Computed values

We ran r2SCAN+rVV10 on Ca1 Sc1 Se4 Sr2 (space group P2/m) and found that its electrons per atom (filled shells, Sc 3d) is 1.8, its band centre from the Fermi level (filled shells, Sc 3d) is -3.16 eV, its electrons per atom (filled shells, Se 4p) is 5.2 and its band centre from the Fermi level (filled shells, Se 4p) is -4.29 eV.
When Ca2 N4 Sr1 W1 (space group Pbca) is calculated with HSE06, the calculated least direct gap is 3.72 eV, the calculated band gap with spin-orbit coupling is 3.71 eV and the calculated least direct gap with spin-orbit coupling is 3.72 eV.
We ran r²SCAN on Cr1 Gd1 N1 O1 (space group Pca2₁) and found that its mean Bader charge (Gd) is 1.87 e, its mean Bader charge (Cr) is 1.15 e, its mean Bader charge (O) is -1.40 e and its mean Bader charge (N) is -1.63 e.
When C4H10Cl4HfSe2 (space group P21) is calculated with r2SCAN+rVV10, the electron density of states mass is 15 m_e, the effective density of conduction states at 300 K is 1.4e+21 per cm³, the distance to the next conduction band is 0.00 eV, the hole mass is 2.5 m_e, the hole density of states mass is 3.7 m_e and the effective density of valence states at 300 K is 1.8e+20 per cm³.
We ran r²SCAN on Ag14InSb (space group Amm2) and found that its electrons per atom (filled shells, Ag 4d) is 9.9, its band centre from the Fermi level (filled shells, Ag 4d) is -4.84 eV, its electrons per atom (filled shells, In 5s) is 1.4, its band centre from the Fermi level (filled shells, In 5s) is -5.88 eV, its electrons per atom (filled shells, In 5p) is 2.6 and its band centre from the Fermi level (filled shells, In 5p) is -3.67 eV.
We ran r²SCAN on Ir2 La1 Nb2 (space group I4/mmm) and found that its interband ε2 (3 eV) is 13 and its interband ε2 (5 eV) is 14.
We ran r2SCAN shifted to the HSE06 gap with spin–orbit coupling on Li8 N2 Po1 (space group I4₁md) and found that its refractive index at long wavelengths is 2.42, its electronic permittivity is 5.86, its refractive index at 589 nm is 2.64, its birefringence at long wavelengths is 0.010, its birefringence at 589 nm is 0.021 and its onset of direct absorption at 1 per μm is 2.59 eV.
We ran r²SCAN on Nb3 Pt1 Ta4 (space group P4/mmm) and found that its states at the Fermi level per eV per atom of its element (Ta 5d) is 0.51, its states at the Fermi level per eV per atom of its element (Nb 4d) is 0.61 and its states at the Fermi level per eV per atom of its element (Pt 5d) is 0.18.